Computed values

gas-phase abstraction MoHCp(CO)3 + CH3 → MoCp(CO)3 + CH4 by r²SCAN-D4//ωB97X-D3(BJ) (remark: the same calculation in ωB97M-V missed its lab check on activation energies) => ΔH‡(298 K) relative to separated reactants on the doublet surface -6.3 kJ mol⁻¹
diamond cubic Si (Fd-3m), Au on Si's site next to interstitial Mn, charge 0, spin 2, about Cs symmetry, nucleus: Si with 4 Si at 2.32 to 2.43 Å and 1 Mn at 2.50 Å, 2.5 Å from the atom with the most spin by DD-PBE0 on HSE06 geometries (remark: sensitive to the k-mesh) => Voronoi atomic spin population ρ 0.078 electrons
Ta(CH3)3Cl2 + Zn(C2H5)2 → Ta(C2H5)(CH3)2Cl2 + Zn(C2H5)(CH3) (gas-phase ligand exchange) by ωB97X-D3(BJ) => r_Ta–C (new bond in product 1) 2.14 angstrom, MBO(Ta–C) for the new bond in the first product 1.05, net atomic charge of Ta in the first product by Hirshfeld partitioning 0.66 e, Zn–C internuclear separation for the new bond in the second-listed product 1.94 angstrom, Mayer bond order between the newly bonded Zn and C atoms in the second product 1.01, Hirshfeld charge at the Zn center of the second product 0.48 e
K on Zr's site in amorphous Cu50Zr50, mean over sites by r2SCAN (remark: a learned potential made the glass) => q_Bader(K) 0.55 e, volume enclosed by the zero-flux surfaces around K 15.6 Å³, on-site magnetic moment of K 0 μB, d_min(K–X), X = any neighbouring atom 2.89 angstrom
β-gallium sesquioxide (#12), Fe_Ga–Li_i center, most favourable atomic arrangement for each defect charge by HSE06 (remark: the supercell may bias an open shell's anisotropy; not checked against measurements) => formation enthalpy change ΔH_f of the defect (q = +1, E_F = E_VBM) at -1.5% hydrostatic volumetric strain 129 meV, formation enthalpy change ΔH_f of the defect (q = +1, E_F = E_VBM) at +1.5% hydrostatic volumetric strain -122 meV, formation energy at -2% (001) biaxial strain relative to the unstrained crystal, charge state +1, Fermi level at the valence band maximum 376 meV, formation energy at +2% (001) biaxial strain relative to the unstrained crystal, charge state +1, Fermi level at the valence band maximum -230 meV, ΔE_f (q = +1, E_F = E_VBM) at -1% strain under uniaxial stress along [100] 100 meV, ΔE_f (q = +1, E_F = E_VBM) at +1% strain under uniaxial stress along [100] -98 meV
bare θ-TaN(0001), ending in Ta, O atom (in C5HF6O2; bonded to C, and to 3 Ta of the surface; one of 2 alike) of reacted hexafluoroacetylacetone (enol) (split into C5HF6O2 (on Ta) and H (on Ta)), coverage 1.12 per nm² by r²SCAN ΔSCF on r²SCAN+rVV10 geometries (remark: not checked against measurements; the surface is metastable, as it has a lower form; other products may be lower) => core-level O 1s binding-energy shift (relative to O bonded to C in gaseous Hhfac, after adding the adsorbate-free surface's work function) -1.24 eV, initial-state part of the O 1s shift (relative to O bonded to C in gaseous Hhfac, after adding the adsorbate-free surface's work function) 1.80 eV, final-state (screening) part of the O 1s shift (relative to O bonded to C in gaseous Hhfac, after adding the adsorbate-free surface's work function) -3.04 eV
a bilayer of GaSe-type GaInS2 (S-Ga-In-S from the bottom) on ZrS2 in AbC AccA stacking, sites lettered from the bottom, anions in capitals, strained to a common lattice by LDA (remark: not checked against measurements) => VB edge position relative to E_vac on the upper side -6.656 eV, E_C − E_vac,top -5.916 eV
vitreous Al3O3N, one triplet O2 molecule, TS geometry at one supercell's bottleneck, centred 1.4 Å from the nearest atom of the empty host, with a closest O–Al contact of 2.03 Å by r²SCAN+rVV10 (remark: a learned potential made the glass; bonds of the glass change; the search can miss sites where the gas takes an electron or reacts; for the intact gas, which may also react with the glass; the gas reacts beyond the saddle; the gas is partly an ion, which semilocal DFT favours; some of the gas's spin passes to the glass) => harmonic wavenumber ν̃ of the highest-frequency guest mode in a rigid glass matrix 1220 cm^-1, ω_harm of the guest (2nd highest mode, fixed host) 420 cm^-1, rigid-host harmonic frequency ω of guest mode 3 (in descending order of frequency) 340 cm^-1, 4th highest guest harmonic frequency in the frozen-host approximation 300 cm^-1, 5th highest guest harmonic frequency in the frozen-host approximation 200 cm^-1